* rhombohedral Eu6O12Po [R-3], 151Eu Mössbauer spectrum: DFT (r2SCAN) δ(Eu) relative to EuF3 1.2 mm/s
* monoclinic F5KS [Cc]: DFT (r2SCAN) main component V_zz of the EFG tensor at K 0.80 ×10²¹ V/m², η of the EFG at K 0.61, K quadrupolar coupling constant C_Q (absolute value) 1.17 MHz, highest-frequency K NQR line 0.621 MHz, main component V_zz of the EFG tensor at S -14.6 ×10²¹ V/m², η of the EFG at S 0.01
* tetragonal Co2Hf2Sn [P4/mbm]: DFT (r2SCAN) Hf 5d PDOS per atom integrated over occupied states 3.2, hafnium 5d band centre (filled states only, Fermi level at zero) -2.61 eV, Co 3d PDOS per atom integrated over occupied states 7.8, cobalt 3d band centre (filled states only, Fermi level at zero) -2.45 eV, Sn 5s PDOS per atom integrated over occupied states 1.3, tin 5s band centre (filled states only, Fermi level at zero) -8.53 eV
* monoclinic Cl8CoGa2 [C2/c]: r2SCAN+U+rVV10 Ga quadrupolar coupling constant C_Q (absolute value) 20.7 MHz, highest-frequency Ga NQR line 10.9 MHz
* CaGa2 [P63/mmc]: DFT (r2SCAN) ⟨V_Bader⟩(Ca) 13.9 Å3, ⟨V_Bader⟩(Ga) 24.6 Å3
* monoclinic Li5Mn5O12 [C2/m]: hybrid DFT (HSE06) size of the largest magnetic moment inside any manganese atomic sphere 3.31 μ_B
* La2AlSn2 [C2/m]: DFT (r2SCAN) reflectivity at 450 nm 48 %, reflectivity at 550 nm 48 %, reflectivity at 633 nm 50 %, reflectivity at 650 nm 50 %
* monoclinic Au4GdY3 [Pm]: DFT (r2SCAN) unsigned on-site spin magnetic moment (Gd, w/ SOC) 7.09 μ_B
* orthorhombic CHfTi2 [Cmmm]: DFT (r2SCAN) imaginary part of the interband dielectric function at 0.5 eV 20, imaginary part of the interband dielectric function at 0.75 eV 27, imaginary part of the interband dielectric function at 1 eV 27, imaginary part of the interband dielectric function at 1.25 eV 24, imaginary part of the interband dielectric function at 1.5 eV 24, imaginary part of the interband dielectric function at 2 eV 18
* monoclinic As2BaO8V [P2_1/c]: r2SCAN+U shortest V–O bond length 1.60 Å, shortest As–O bond length 1.64 Å, shortest Ba–O bond length 2.66 Å
* hexagonal GeTa2Zn3 [P6_3/mmc]: DFT (r2SCAN) reflectivity at 450 nm 49 %, reflectivity at 550 nm 54 %, reflectivity at 633 nm 54 %, reflectivity at 650 nm 54 %
* La2Co2SnGeC [Cm]: DFT (r2SCAN) germanium 4p band centre (filled states only, Fermi level at zero) -2.68 eV, C 2p PDOS per atom integrated over occupied states 3.1, carbon 2p band centre (filled states only, Fermi level at zero) -4.05 eV